VSeTe in P3m1 was studied in optB88-vdW, where its average DOS within approximately ±0.2 eV of the Fermi level equals 0.823 states/eV per atom, its average Fermi velocity equals 1.785 10⁵ m/s, its spin polarization near E_F equals 50.41 % and its largest single-site spin moment (m_max) equals 1.096 μ_B.

MgSc2CSn in P4/mmm was studied in r2SCAN, where its volume equals 18 A^3/atom.

CdB in R-3m (on the lattice of MgB) was studied in r2SCAN, where its (ρλ)_ab equals 8.919 10⁻¹⁶ Ω m² and its out-of-plane (c-axis) ρλ product equals 10.86 10⁻¹⁶ Ω m².

TaZn2 in I4/mmm was studied in PET-OMAD-S (machine-learned potential), where its volume equals 15 A^3/atom.

NbTiSi in P-62m was studied in r2SCAN+rVV10, where its theoretical band-gap energy equals 0.0 eV.

BaSr3SiGe3 in Pmm2 was studied in PBEsol (remark: without LO-TO splitting), where its ω_max(Γ) equals 279 cm^-1.

Within PET-OMat-S (machine-learned potential), caesium hexachloroplumbate(IV) in P-3m1 is found to have a min. optical phonon freq. at Γ (imag. as negative) of 31.25 cm^-1.

1T-hafnium(IV) selenide (-1% [11-20] uniaxial strain) was studied in mTASK, where its theoretical band-gap energy equals 1.3 eV. When unstrained HfSe2 (P-3m1) is measured, the band gap is 1.1 eV.